{"compound": "intermetallic Hf3CuGa3", "space_group": "C2/m, monoclinic", "method": "r2SCAN", "K0 [GPa]": 137}